Computed values

When a near-interface hydrogen interstitial in SiO2/4H-SiC(11-20) (4H-SiC side of interface 1, 6.8 Å deep, C_1Si_1 in the +1 state, Si_4 in the -1 state) is calculated with r²SCAN (remark: one site in one model; a metastable level in HSE06; its depth differs with its charge; the same calculation in HSE06 missed its lab check), the transition level above valence band of 4H-SiC (0/-1) is 0.85 eV.